| Compound | Space group | Functional | Mean Bader atomic volume of titanium [Å3] | Mean Bader atomic volume of manganese [Å3] | Mean Bader atomic volume of palladium [Å3] | Mean Bader atomic volume of antimony [Å3] |
|---|---|---|---|---|---|---|
| rhombohedral Ti2MnPdSb2 | R3m | r²SCAN | 12.2 | 15.3 | 21.5 | 27.1 |